DFT results

We ran PBEsol on a substitutional antimony impurity at the magnesium site in monoclinic Mg2TeO5 (space group #15) (1 of 12 replaced) and found that its total spin moment per cell is 1 μB and its highest spin moment of any atom is 0.171 μB.

We ran PBEsol+U on Cd substituting for V in scheelite-type ScVO4 (space group I41/a) (1 in 4) and found that its total spin moment per cell is 0.999 μB and its highest spin moment of any atom is 0.555 μB.

We ran PBEsol on Rb substituting for Ba in Ba2TlNbO6 (space group R-3) (1 in 8) (remark: doubtful) and found that its total spin moment per cell is 0.997 μB.

We ran r2SCAN+rVV10 on a neutral C vacancy (next to 3 Hf and 3 V) in Hf5VC2N4 (space group P3m1) (48-atom cell) and found that its total spin moment per cell is 0.088 μB and its highest spin moment of any atom is 1.446 μB.

We ran r2SCAN+rVV10 on a substitutional chromium impurity at the iron site in rhombohedral LiLa2FeO6 (space group #148) (1 of 4 replaced) (remark: not the ground state) and found that its total spin moment per cell is 10 μB and its highest spin moment of any atom is 2.452 μB.

We ran r2SCAN on a neutral aluminum vacancy (site 2 of 2) in monoclinic AlB2N3 (space group #6) (supercell size: 48 atoms) and found that its total spin moment per cell is 1 μB and its highest spin moment of any atom is 0.283 μB.

When a neutral oxygen vacancy (site 1 of 3) in monoclinic NaMnSi2O6 (space group #15) (supercell size: 40 atoms) is calculated with PBEsol, the total spin moment per cell is 16 μB and the highest spin moment of any atom is 3.531 μB.

When a substitutional ruthenium impurity at the iridium site (4-fold site) in tetragonal Sc2VIr5B2 (space group #127) (1 of 20 replaced) is calculated with LDA (remark: doubtful), the total spin moment per cell is 1 μB.

We ran PBEsol on a neutral sodium vacancy (site 2 of 2) in monoclinic Na2BiInSe4 (space group #10) (supercell size: 32 atoms) (remark: doubtful) and found that its total spin moment per cell is 0.388 μB and its highest spin moment of any atom is 0.028 μB.

When a substitutional arsenic impurity at the oxygen site (next to 2 Ca and 4 Sr) in cubic Sr3CaO4 (space group #221) (1 of 16 replaced) is calculated with r2SCAN, the total spin moment per cell is 1 μB and the highest spin moment of any atom is 0.546 μB.

We ran r2SCAN on Ce substituting for La in Ba2LaTaO6 (space group R-3) (1 in 4) and found that its total spin moment per cell is 1 μB and its highest spin moment of any atom is 0.970 μB.

When a substitutional nitrogen impurity at the oxygen site in tetragonal Cs3IrO4 (space group #139) (1 of 16 replaced) is calculated with r2SCAN+D3(BJ)-ATM, the total spin moment per cell is 7 μB and the highest spin moment of any atom is 0.784 μB.

When a neutral chlorine vacancy in a sheet of CaPb2O2Cl2 (supercell size: 35 atoms) is calculated with TASK, the total spin moment per cell is 1 μB and the highest spin moment of any atom is 0.221 μB.

We ran r2SCAN+rVV10 on a neutral lead-on-iodine antisite (site 1 of 3) in triclinic Pb4AsI5 (space group #2) (supercell size: 30 atoms) (remark: doubtful) and found that its total spin moment per cell is 1 μB and its highest spin moment of any atom is 0.391 μB.

We ran r2SCAN on a substitutional germanium impurity at the gallium site in orthorhombic ScGaAl2N4 (space group #65) (1 of 4 replaced) (remark: doubtful) and found that its total spin moment per cell is 0.067 μB and its highest spin moment of any atom is 0.044 μB.

When a substitutional vanadium impurity at the platinum site in tetragonal platinum(II) sulfide (PtS) (space group #131) (1 of 16 replaced) is calculated with HSE06 (remark: doubtful), the total spin moment per cell is 3 μB.